non-crystalline Hf–Si–N–O (18.2 at.% Hf, 18.2 at.% Si, 18.2 at.% N and 45.5 at.% O), electrons trapped by the film itself, site-averaged
functional: HSE
remark: this method missed its lab check in oxides; a learned potential made the glass
vertical level above valence band (charge -1 to 0): 2.70 eV
vertical level below conduction band (charge -1 to 0): 1.68 eV
vertical level above valence band (charge -2 to -1): 2.88 eV
vertical level below conduction band (charge -2 to -1): 1.51 eV

non-crystalline Ti0.84Si0.09Nb0.07O2.035
functional: r2SCAN+rVV10
remark: a learned potential made the glass
mean Born charge (Nb): 6.32 e
mean Born charge (O): -2.58 e
mean Born charge (Si): 4.28 e
mean Born charge (Ti): 5.26 e

amorphous C60B18N17H5 at 2.467 g/cm³
functional: r2SCAN+rVV10
remark: a learned potential made the glass
Cahill-Pohl minimum thermal conductivity at 300 K: 1.9 W/(m K)
Cahill-Pohl minimum thermal conductivity at high temperature: 3.7 W/(m K)
longitudinal speed of sound: 12.1 km/s
transverse speed of sound: 7.10 km/s

amorphous N55Si30B15 at 2.854 g/cm³
functional: r2SCAN+rVV10
remark: a learned potential made the glass; this method failed its lab check; its conductivities tend to be low
Allen-Feldman thermal conductivity (600 K): 1.85 W/(m K)

amorphous Al45Ti30Hf25 oxide
functional: r2SCAN+rVV10
remark: a learned potential made the glass
density: 5.241 g/cm³
Young's modulus: 145.008 GPa
mean coordination of the cations: 5.360
mean bond length: 1.942 Å
formation energy: -3.372 eV/atom

non-crystalline Zn0.8Si0.14Sn0.06O1.2
functional: r2SCAN+rVV10
remark: a learned potential made the glass
density: 5.207 g/cm³
Young's modulus: 95.766 GPa
mean coordination of the cations: 4.252
mean bond length: 1.943 Å
formation energy: -1.860 eV/atom

non-crystalline SiAlCaOxNy (Si:Al:Ca = 61:24:15, O:N = 84:16)
functional: r2SCAN+rVV10
remark: a learned potential made the glass
electronic dielectric constant: 2.62
static dielectric constant: 6.64

amorphous Sn56Zn38Zr6 oxide
functional: r2SCAN+rVV10
remark: a learned potential made the glass; this method failed its lab check; its conductivities tend to be low
Allen-Feldman thermal conductivity (600 K): 0.960 W/(m K)